Computed values

* hydroxylated beta-phase Ga2O3(010) carrying 5.8 on-top OH and 5.8 bridging OH per nm², etch step *Ga + *OH + HCl(g) + H2O(g) → *Ga-Cl + H2O(g) + H2O(g) (HCl turning OH into H2O, with H2O as the proton's relay), lateral cell size: 1.37 nm²: HSE06-D3(BJ)//r2SCAN+rVV10 (remark: not checked against measurements; a better way to the gas may need less) E(both gaseous products desorbed) − E(both adsorbed) 1.88 eV